Computed values

Crystal; Symmetry; Case; Theory; Remark; Result; experimental value
amorphous SiO2 with a surface OH density of 4.1 nm⁻²; -; "etch step (*O)2SiF2 + CF4(g) → (*O)SiF3 + *OCF3 (CF4 breaking the Si-O back bond; once the site has reacted with 1 HF), Si site with initial bond lengths Si-F 1.57, 1.58 Å and Si-O 1.60, 1.61 Å, breaking the 1.61 Å bond, 1.45 nm² cell"; r²SCAN+rVV10; "one patch of a glass that a learned potential made; one site of one small amorphous model; the surface is metastable, as it has a lower form; charges from the smooth valence density"; "Bader charge of the reacting Si atom at the transition state 3.29 e; Bader charge of the reacting O atom at the transition state -1.58 e; Bader charge of the reacting C atom at the transition state 2.65 e; Bader charge of the reacting F atom at the transition state -0.83 e"; -
Al2O3(0001) (α phase, clean surface); -; C atom (bonded to H and 2 C, and to Al of the surface) of intact adsorbed pyrrole, 0.73 nm⁻² coverage; r²SCAN ΔSCF on r²SCAN+rVV10 geometries; -; core-level C 1s binding energy (from the vacuum level of the adsorbate-free surface, calibrated to one measured line) 290.29 eV; -
amorphous InGaZnO4 with 6.9 OH per nm²; -; "surface O atom (bonded to In, and to Hf of the adsorbate; 0.2 Å above the adsorbate-free surface's top heavy atom) beside the adsorbed product of the step O-H* + O-HfCl3* → (O)2HfCl2* + HCl (earlier: HfCl4 binds at O-H and loses Cl as HCl), coverage 0.86 per nm²"; HSE06 ΔSCF on r²SCAN+rVV10 geometries; "its lab check passed, but had no case like this; one small patch, and a learned potential made the glass; the surface is metastable, as it has a lower form; the product may have lower forms"; "core-level O 1s binding energy (from the vacuum level of the adsorbate-free surface, calibrated to one measured line) 534.62 eV; core-level O 1s binding-energy shift (relative to the substrate's own line) 0.08 eV"; -
amorphous indium zinc oxide with an atomic In:Zn ratio of 1:2; -; "O atom (bonded to 3 Zn; 3.44 Å from the defect) at an O vacancy (charge +2; the missing O was bonded to 3 In and 1 Zn; nearest metals In at 2.3 Å, Zn at 2.5 Å, In at 2.7 Å, In at 3.2 Å and In at 3.3 Å)"; r2SCAN; "such values missed their lab check; a learned potential made the glass"; "quadrupole coupling C_Q of ¹⁷O 4.70 MHz; field-gradient asymmetry η 0.15"; -
amorphous gallium zinc oxide with an atomic Ga:Zn ratio of 1:2; -; "Ga atom (bonded to 4 O; 2.88 Å from the defect) at interstitial H (charge -1; as H on metal; nearest metals Ga at 1.6 Å, Zn at 1.8 Å, Zn at 2.8 Å, Ga at 2.9 Å and Ga at 2.9 Å)"; r2SCAN; "not checked against measurements; a learned potential made the glass; usually not the lowest form at this charge; without the cell's charged background, about 0.2 eV higher per unit of positive charge; with the core hole its sign may differ"; "initial-state Ga 1s binding-energy shift (relative to its element's mean in the defect-free film) -0.19 eV; initial-state Ga 1s binding-energy shift (relative to the same atom without the defect) -0.08 eV"; -
4H-SiC; P6_3mc, #186; Sn_Si-V_Si pair, in the lowest-lying minimum on its diffusion path; PBEsol; "a rival form or path lies close; the supercell may bias an open shell's anisotropy; not checked against measurements"; "lowest principal value of the elastic dipole (positive if it expands the crystal) (charge 0) -16.6 eV; middle principal value of the elastic dipole (positive if it expands the crystal) (charge 0) 0.3 eV; highest principal value of the elastic dipole (positive if it expands the crystal) (charge 0) 10.5 eV"; -
MoO2(CH3)Cl(a) → MoO2Cl(a) + CH3(a) on the molybdenum (111) surface; -; -; RPBE//rev-vdW-DF2; this method puts whole depositions too far uphill; reaction energy (each species adsorbed separately) -0.42 eV; -
clean Co(0001); -; "surface Co atom (bonded to 9 Co, and to Mo of the adsorbate; 0.1 Å below the adsorbate-free surface's top heavy atom) beside reacted MoOCl4 (split into Cl2MoO (on Co) and 2 × Cl (on Co)), 1.19 nm⁻² coverage"; PBEsol ΔSCF on r²SCAN+rVV10 geometries; "its lab check passed, but had no case like this; other products may be lower; about the mean of a spin-split line"; core-level Co 2p3/2 binding-energy shift (relative to the substrate's own line) 0.31 eV; -
the gas-phase reaction GeH3(SH) → GeH3 + SH; -; -; CCSD(T)//PBE0-D3(BJ); not checked against measurements; bond dissociation enthalpy at 298 K 321.7 kJ/mol; -
gaseous SnMe2(NMe2)⁺; -; singlet, cation of: (dimethylamido)dimethyltin; ωB97X-D3(BJ); -; "Hirshfeld charge on the Sn atom 0.80 e; Hirshfeld charge on each methyl ligand 0.06 e; Hirshfeld charge on the dimethylamido ligand 0.09 e"; -
180° domain wall on (100) in polar orthorhombic (Pca21) ZrO2; -; with the tetragonal pattern reversed and the polar layers in register, at +2% biaxial strain across the polar axis; HSE06 on r²SCAN+rVV10 geometries; not checked against measurements; "calculated band gap (of a single domain, on the supercell's k-mesh) 5.53 eV; calculated band gap (with the walls, on the supercell's k-mesh) 5.15 eV; valence band edge relative to a single domain's 0.25 eV; conduction band edge relative to a single domain's -0.13 eV"; -
8-formula-unit anatase TiO2 supercell with 1 Si substituted for Ti; -; (101) film at -2% biaxial strain, space group Cm, the ideal anatase cell's axes, single domain at 0 K and fixed strain; r²SCAN+rVV10 with PBEsol's Born charges and ε∞; this method missed its lab check; "lowest principal static permittivity 21.7; middle principal static permittivity 32.0; highest principal static permittivity 45.1"; -
TiAlN2; I4_1/amd, #141; vacancy-mediated migration of Cu, alloy with ordered site occupancy, diffusing atom at a N lattice site, forming a pair with a missing N atom; PBEsol on r²SCAN geometries; "the same calculation in r2SCAN missed its lab check; diffusion in real samples may be far faster"; activation energy of diffusion with equilibrium vacancies (against N2) 6.44 eV; -
the gas-phase dissociation AsHF2⁺ → AsHF⁺ + F; -; -; ωB97M-V//ωB97X-D3(BJ); not checked against measurements; dissociation energy at 0 K 2.89 eV; -
bare RuAl(110) surface; -; "N atom (in C6H18N3Si; bonded to 2 C and Si; N-C 1.44 to 1.45 Å, N-Si 1.74 Å) of reacted SiH(NMe2)3 (split into C6H18N3Si (on Ru) and H (on Ru)), 1.00 nm⁻² coverage"; RPBE ΔSCF on r²SCAN+rVV10 geometries; "its lab check passed, but had no case like this; other products may be lower"; core-level N 1s binding energy (from the Fermi level, calibrated to one measured line) 398.19 eV; -
lutetium-doped zinc blende Al0.83Sc0.17N, 2.08 at.% on the cation sublattice; -; zero pressure, one Al39Sc8LuN48 SQS; r²SCAN+rVV10; -; volume per cation site 22.23 Å³; -
Ni(dmap) adsorbed on Ni(111); -; dmap: 1-dimethylamino-2-propoxide; rev-vdW-DF2; -; "shortest bond from adsorbate Ni to surface Ni 2.27 Å; shortest bond from adsorbate O to surface Ni 1.95 Å; longest C-C bond length within the adsorbate 1.53 Å; Ni-O bond length within the adsorbate 1.93 Å; C-O bond length within the adsorbate 1.43 Å; Ni-N bond length within the adsorbate 2.03 Å"; -
bare AlN(10-10) surface; -; "F atom (in F3S; bonded to S; one of 3 alike) of reacted SF6 (split into F3S (on N) and 3 × F (on Al)), 1.08 nm⁻² coverage"; r²SCAN ΔSCF on r²SCAN+rVV10 geometries; "its lab check passed, but had no case like this; other products may be lower; less sure, as electrons probably drifted into a level that the hole pulls down"; core-level F 1s binding energy (from the vacuum level of the adsorbate-free surface, calibrated to one measured line) 694.28 eV; -
Si(100)-(2×1), with one H on each dimer atom; -; band of the wag of CH2 bonded to two C (one mode per cell) at the reacting site after the step Si-H* + Si(nPr)(OMe)3 → Si-Si(nPr)(OMe)2* + MeOH, 1.2 nm² cell; rev-vdW-DF2; "not checked against measurements; the product may have lower forms"; infrared intensity (per cell, field normal to the surface) 1.8 km/mol; -
RuSi; Pm-3m, #221; C_i; r²SCAN + defect scattering theory; "not checked against measurements; may not be converged with the cell's size"; residual resistivity in the dilute limit 17.0 μΩ cm per at.%; -
strontium- and silicon-codoped wurtzite GaN, with 8.33% and 8.33% of cation sites occupied, respectively; -; 0 GPa, Ga40Sr4Si4N48 quasirandom supercell, single configuration, one polar domain; r²SCAN+rVV10; this method missed its lab check; "piezoelectric constant d33 4.3 pm/V; piezoelectric constant d31 -1.8 pm/V; piezoelectric constant d15 -4.4 pm/V; piezoelectric constant d33,f of a clamped film (along c) 3.13 pm/V"; -
gaseous La(OMe); -; name: methoxolanthanum; PBE0-D3(BJ)//ωB97X-D3(BJ); -; electronic energy of the triplet relative to the singlet 0.14 eV; -
gaseous Cu(OH)(dmap)⁺; -; triplet, cation of: (1-dimethylamino-2-propoxo)(hydroxo)copper; r²SCAN-D4//ωB97X-D3(BJ); "the singlet is spin-contaminated, so the true gap is probably about twice this; a ground state's spin is unsure; the ion is at best metastable"; electronic energy of the singlet relative to the triplet 0.09 eV; -
breaking of the Ga–As bond in the GaAs model compound Ga(OH)2(H2O)-AsH2 by ethanoic acid under aqueous conditions; -; with 3 extra explicit water molecules and 1 M etchant, route where the new group first attaches to the metal; LC-ωPBE-D3(BJ)/SMD//B3LYP-D4; "this method missed its lab check; a lower path may exist; the metal has fewer neighbors than in many solids, so may react far more easily than its film; the metal may hold too few waters; ωB97M-V's barriers on metals are below measured ones"; "Gibbs energy barrier at 25 °C (largest rise from the reactants or any minimum reached first) 80.7 kJ/mol; log10 of the Eyring rate per bond in s⁻¹ (25 °C, 1 mol/L of etchant) -1.3"; -
gas-phase reaction ZrCp2Me2 → ZrCp2Me + Me; -; -; CCSD(T)//PBE0-D3(BJ); not checked against measurements; bond dissociation enthalpy at 298 K 260.7 kJ/mol; -
diamond-cubic Ge; Fd-3m; Cr on Ge's site, net spin 3 μB at charge -1 and 4 μB at charge -2; HISS; "this level is far from its measurements; this method missed its lab check"; "transition level above valence band (-1/-2) 0.83 eV; transition level below conduction band (-1/-2) 0.23 eV"; Ge (Fd-3m): defect level above the valence band = 0.12 eV (for Cr, acceptor, second of two levels), defect level below the conduction band = 0.364 eV (single crystal, for Cr, substitutional, acceptor 2-/3-, apparent activation energy, DLTS)
polar orthorhombic (Pca21) Hf0.5Zr0.5O2 with Sc on 12.5% of the cation sites and compensating vacancies on 3.12% of the O sites; -; stress-free cell, one SQS of composition Hf14Zr14Sc4O62, uniform +P to -P reversal, polar ↔ spacer layers; HSE06 on r²SCAN+rVV10 geometries; -; calculated band gap (at the transition state) 5.38 eV; -
ThCr2Si2-type SrPd2Sb2; -; structure optimized with r2SCAN; LAK; -; "product ρλ of resistivity and mean free path (constant mean free path, along a) 18.2 ×10⁻¹⁶ Ω m²; product ρλ of resistivity and mean free path (constant mean free path, along c) 11.8 ×10⁻¹⁶ Ω m²; product ρλ of resistivity and mean free path (constant mean free path, from the conductivity's mean over directions) 15.5 ×10⁻¹⁶ Ω m²"; -
SiCl3CH2CHCH2 adsorbed on Co/Si-terminated CoSi2(110); -; -; detailed balance with unit sticking on rev-vdW-DF2; this method missed its lab check on binding energies; "log10 of the desorption rate constant in s⁻¹ (200 °C) 5.2; log10 of the desorption rate constant in s⁻¹ (300 °C) 7.6; log10 of the desorption rate constant in s⁻¹ (400 °C) 9.3"; -
Li2CuAs; P6_3/mmc, #194; structure optimized with r2SCAN; HSE06; -; "ballistic conductance per area (across the (0001) plane) 0.0335 ×10¹⁵ S/m²; ballistic conductance per area (across the (10-10) plane) 0.0740 ×10¹⁵ S/m²; ballistic conductance per area (across the (11-20) plane) 0.0733 ×10¹⁵ S/m²; ballistic conductance per area (across the (10-11) plane) 0.0697 ×10¹⁵ S/m²"; -
CH2C(O)O(a) → CH2(a) + CO2(a) on the ruthenium (0001) surface; -; -; r²SCAN+rVV10//rev-vdW-DF2; the same calculation in rev-vdW-DF2 missed its lab check; activation barrier from the adsorbed reactant 1.24 eV; -
W; Im-3m, #229; P diffusing interstitially, at 1 bar P2, assuming a dilute solution and no compound formation; r²SCAN + harmonic transition-state theory; "not checked against measurements; the barrier differs much at the rougher settings that chose the path"; "log10 of the permeability in atoms/(m s) (100 °C) -54.6; log10 of the permeability in atoms/(m s) (400 °C) -22.8; log10 of the permeability in atoms/(m s) (800 °C) -8.0"; -